| Crystal | System | Method | Remark | Shortest bond from adsorbate Co to surface Co [Å] | Shortest bond from adsorbate C to surface Co [Å] | Shortest bond from adsorbate O to surface Co [Å] | Longest Co-C bond length within the adsorbate [Å] | Longest C-O bond length within the adsorbate [Å] |
|---|---|---|---|---|---|---|---|---|
| Co(CO)4* on Al/Co-terminated CoAl(110) with Co* preadsorbed at 17.6 nm⁻² | lateral cell area: 0.91 nm² | rev-vdW-DF2 | an adsorbed state may be short-lived; it may split as it lands | 2.38 | 1.86 | 2.07 | 1.93 | 1.24 |